First-principles data

rhombohedral HfFe2SrO6 (space group R3), +2% biaxial strain in the (0001) plane
functional: optB88-vdW
remark: doubtful
mean electron mass: 4.71 m_e

tetragonal ordered AlP0.25As0.75 (space group P-4m2)
functional: PBE+D3(BJ)
mean electron mass: 0.31 m_e

SrBaTi2O6 (space group P4/mmm)
functional: PBEsol
mean electron mass: 0.56 m_e

trigonal ordered Cd0.75Zn0.25Se (space group P3m1), -1.5% biaxial strain in the (0001) plane
functional: PBE
mean electron mass: 0.08 m_e

orthorhombic copper antimony disulphide (space group Pnma), +5.4% shear strain between [100] and [001]
functional: PBEsol
mean electron mass: 0.61 m_e

triclinic ordered BeI1.25Br0.75 (space group P1)
functional: r²SCAN+D3(BJ)
mean electron mass: 0.87 m_e

ScGe2NbO8 (space group I-4)
functional: PBEsol
remark: doubtful
mean electron mass: 1.98 m_e

cubic AlAuHf (space group F-43m)
functional: r2SCAN
mean electron mass: 0.38 m_e

trigonal ordered ZnS0.5Se0.5 (space group P3m1), +2% biaxial strain in the (0001) plane, other dimensions held
functional: PBEsol
mean electron mass: 0.12 m_e

KYHf2O6 (space group Amm2), on the lattice of KLaHf2O6
functional: revPBE
mean electron mass: 1.30 m_e

trigonal HgCd2S2Se (space group P3m1)
functional: GLLB-SC
mean electron mass: 0.09 m_e

orthorhombic NbBiBa2O6 (space group Pmm2)
functional: PBEsol
remark: doubtful
mean electron mass: 1.55 m_e